Simulation summary

Formula; Space group; Case; Theory; Remark; Result
hexagonal GaAuSc; P-62m; point defect Zn_Ga, with 16.7% zinc; OFR2; doubtful; N(E) within ~0.4 eV of EF 0.352 states/eV per atom
hexagonal CuAuV4C2; P-6m2; point defect Zn_Cu, sublattice concentration 1/4; DFT (PBEsol); -; N(E) within ~0.4 eV of EF 0.649 states/eV per atom
ZrGe; Pnma; As substituting for Ge, 1 in 16; HSEsol; -; N(E) within ~0.4 eV of EF 0.258 states/eV per atom
trigonal ordered Hf0.625Zr0.375C; P3m1; vanadium substituting for Zr (site 2 of 3), sublattice concentration 1/9; HSE06 hybrid DFT; -; N(E) within ~0.4 eV of EF 0.199 states/eV per atom
TiMo3N4; P63/mmc; S substituting for N (next to 6 Mo), 1 in 16; MS-PBEl; -; N(E) within ~0.4 eV of EF 0.493 states/eV per atom
tetragonal CrRaS2; P4/nmm; point defect As_S (6-fold site), sublattice concentration 1/16; DFT (PBEsol); -; "N(E) within ~0.4 eV of EF 0.271 states/eV per atom; spin polarization near the Fermi level 78.48 %; net μ_spin per cell 30.87 μ_B; max. atomic spin moment ms 3.281 μ_B"
Cs2HgF5; P4/mmm; neutral F vacancy (6-fold site), 32-atom cell; r2SCAN+SOC; -; N(E) within ~0.4 eV of EF 0.400 states/eV per atom
orthorhombic PdLa3Ge3; Imm2; neutral point defect V_La (next to 5 Ge and 2 Pd), cell size N_atoms = 35; HSE06 hybrid DFT; -; N(E) within ~0.4 eV of EF 0.511 states/eV per atom
Zr2Ir2CoNiAl2; P-4m2; Cu substituting for Ni, 1 in 4; r2SCAN meta-GGA; -; "N(E) within ~0.4 eV of EF 0.422 states/eV per atom; spin polarization near the Fermi level 37.51 %; max. atomic spin moment ms 1.484 μ_B"
monoclinic MoTa3As4P4; Cm; neutral point defect V_As (site 2 of 4), cell size N_atoms = 36; DFT (PBEsol); -; N(E) within ~0.4 eV of EF 0.259 states/eV per atom
Ag7Cu2; R-3; neutral Cu interstitial, 36-atom cell; DFT-LDA; doubtful; N(E) within ~0.4 eV of EF 0.247 states/eV per atom
tetragonal Ni3Pd2PtFe4; P4mm; point defect Cr_Fe (site 4 of 4), with 25% chromium; r2SCAN meta-GGA; -; "N(E) within ~0.4 eV of EF 0.804 states/eV per atom; spin polarization near the Fermi level -20.00 %; net μ_spin per cell 13.63 μ_B; max. atomic spin moment ms 3.205 μ_B"